compound & symmetry & system & functional & remark & result \\
\hline
silicon carbide & #216 & tensile loading in the [100] direction, uniaxial stress state & DFT-PBEsol & - & true tensile stress σ at ε = 15% 53.1 GPa; true tensile stress σ at ε = 17.5% 61.4 GPa; true tensile stress σ at ε = 20% 69.2 GPa; true tensile stress σ at ε = 22.5% 76.1 GPa; true tensile stress σ at ε = 25% 82.1 GPa; true tensile stress σ at ε = 27.5% 87.1 GPa \\
GaN & P63mc & wurtzite structure, in tension along [2-1-13], other stresses relaxed & DFT-PBEsol & - & true tensile stress σ at ε = 1% 2.66 GPa; true tensile stress σ at ε = 2.5% 6.54 GPa; true tensile stress σ at ε = 5% 12.8 GPa; true tensile stress σ at ε = 7.5% 18.5 GPa; true tensile stress σ at ε = 10% 23.7 GPa; true tensile stress σ at ε = 12.5% 28.2 GPa \\
strontium titanate & #221 & cubic perovskite structure, in tension along [111], other stresses relaxed & RPBE & in r2SCAN the structure is unstable, or nearly so, even before it's strained & true tensile stress σ at ε = 30% 45.9 GPa; true tensile stress σ at ε = 32.5% 47.4 GPa; true tensile stress σ at ε = 35% 48.6 GPa; true tensile stress σ at ε = 37.5% 49.5 GPa; true tensile stress σ at ε = 40% 50.2 GPa; true tensile stress σ at ε = 42.5% 50.5 GPa \\
tungsten & #229 & tensile loading in the [110] direction, uniaxial stress state & DFT-PBEsol & past the first instability in r2SCAN & true tensile stress σ at ε = 22.5% 51.7 GPa; true tensile stress σ at ε = 25% 52.7 GPa; true tensile stress σ at ε = 27.5% 53.2 GPa; true tensile stress σ at ε = 30% 53.3 GPa; true tensile stress σ at ε = 32.5% 52.8 GPa; true tensile stress σ at ε = 35% 51.8 GPa \\
aluminum nitride & #186 & periodically ordered alloy containing 1 Ga_Al per 8 Al lattice sites, wurtzite, charge-neutral Al7GaN8 supercell, space group P3m1, uniaxial tension along [0001], other stress components relaxed & RPBE & - & true tensile stress σ at ε = 15% 33.9 GPa; true tensile stress σ at ε = 15.6% 33.6 GPa \\
silver & #225 & tensile loading in the [110] direction, uniaxial stress state & RPBE & - & true tensile stress σ at ε = 10% 1.99 GPa \\
niobium trialuminide & #139 & D022 structure, in tension along [110], other stresses relaxed & RPBE & - & true tensile stress σ at ε = 1% 2.73 GPa; true tensile stress σ at ε = 2.5% 6.38 GPa; true tensile stress σ at ε = 5% 11.4 GPa; true tensile stress σ at ε = 7.5% 15.4 GPa; true tensile stress σ at ε = 10% 18.4 GPa; true tensile stress σ at ε = 12.5% 20.6 GPa \\
WC & P-6m2 & WC-type structure, in tension along [10-10], other stresses relaxed & DFT-r2SCAN & - & true tensile stress σ at ε = 15% 68.6 GPa; true tensile stress σ at ε = 17.5% 73.9 GPa; true tensile stress σ at ε = 20% 77.2 GPa; true tensile stress σ at ε = 22.5% 78.3 GPa; true tensile stress σ at ε = 25% 77.6 GPa; true tensile stress σ at ε = 27.5% 74.8 GPa \\
carbon & #227 & tensile loading in the [110] direction, uniaxial stress state & RPBE & past the first instability in r2SCAN & true tensile stress σ at ε = 20% 108.8 GPa; true tensile stress σ at ε = 22.5% 110.7 GPa; true tensile stress σ at ε = 25% 110.7 GPa; true tensile stress σ at ε = 27.5% 108.9 GPa; true tensile stress σ at ε = 30% 104.9 GPa \\
indium phosphide & #216 & tensile loading in the [211] direction, uniaxial stress state & DFT-r2SCAN & - & true tensile stress σ at ε = 15% 11.6 GPa; true tensile stress σ at ε = 17.5% 12.5 GPa; true tensile stress σ at ε = 20% 12.7 GPa; true tensile stress σ at ε = 21.2% 12.6 GPa; true tensile stress σ at ε = 22.5% 12.0 GPa \\
TiN & Fm-3m & under a constant hydrostatic pressure of 8 GPa, in tension along [111], other stresses relaxed, stress and strain counted from the hydrostatic state & RPBE & past the first instability in r2SCAN & true tensile stress σ at ε = 20% 72.5 GPa; true tensile stress σ at ε = 22.5% 79.2 GPa; true tensile stress σ at ε = 25% 85.3 GPa; true tensile stress σ at ε = 27.5% 90.7 GPa; true tensile stress σ at ε = 30% 95.6 GPa; true tensile stress σ at ε = 32.5% 99.6 GPa \\
molybdenum & #229 & tensile loading in the [111] direction, uniaxial stress state & DFT-r2SCAN & past the first instability in r2SCAN & true tensile stress σ at ε = 22.5% 31.8 GPa; true tensile stress σ at ε = 25% 32.2 GPa; true tensile stress σ at ε = 27.5% 31.4 GPa \\